- Hf4TiSnS12 (No. 2): rev-vdW-DF2 alloy formation enthalpy from the C2/m parent compounds Hf2SnS6 and Hf2TiS6 13.95 meV/atom